Simulation summary

- InCoZrMg [P4222]: r²SCAN calculated E_gap 0.00 eV